DFT results

Task: estimate the PET-OMAD-S (machine-learned potential) result for AgPdPb8 (space group #21).
Answer: formation energy -0.04 eV/atom

Task: estimate the BEEF-vdW result for LaZnGa3 (space group #11) (remark: doubtful: it includes the strain energy of another functional's geometry).
Answer: formation energy -0.42 eV/atom

Task: estimate the rVV10 result for BiAs3S6 (space group #11).
Answer: formation energy -0.29 eV/atom

Q: What does SOGGA give for CdIrAlSn (space group #36)?
A: The formation energy is -0.30 eV/atom.

Q: What does DFT-PBEsol give for Ba3Zn2Pb4 (space group #12)?
A: The formation energy is -0.44 eV/atom.

Q: What does DFT-HSE06 give for Sc6O4N (space group #5)?
A: The formation energy is -2.58 eV/atom.

Q: What does vdW-DF3-opt2 give for AuSnSb2 (space group #65) (remark: doubtful: it includes the strain energy of another functional's geometry)?
A: The formation energy is -0.02 eV/atom.

Task: estimate the MACE-MPA-0 (machine-learned potential) result for Ta3W4Mo2 (space group P-3m1).
Answer: formation energy -0.08 eV/atom